{"formula": "ordered ScTe0.5Se0.5", "sg": "P-6m2", "case": "+1.5% uniaxial deformation along [0001]", "xc": "rSCAN", "D(E) averaged from about 0.2 eV below to about 0.2 eV above EF [states/eV per atom]": 0.668, "avg. Fermi velocity vF [10⁵ m/s]": 3.081, "energy relative to the unstrained structure [meV/atom]": 1.353, "stress along the uniaxial loading direction (positive for tension) [GPa]": 1.242}